Simulation summary

WSe2, 2D sheet; r2SCAN; valence band maximum below the vacuum level: 5.33 eV
CdZn2S3 (space group P3m1); Stillinger-Weber (force field); elastic stiffness coefficient c44: 28.17 GPa; ν_H: 0.315; longitudinal sound velocity v_l (polycrystalline): 5.392 km/s; transverse acoustic velocity v_T in polycrystalline form: 2.801 km/s; Debye temperature from elastic constants: 336.4 K